Simulation summary

We ran PBEsol on VMnFe4 [P63mc] (remark: doubtful) and found that its density is 8.119 g/cm³, its mean distance to the nearest neighbour is 2.373 Å, its lattice constant a is 4.576 Å, its lattice constant c is 7.426 Å and its mean distance from the V site to its 16 nearest neighbours is 2.706 Å.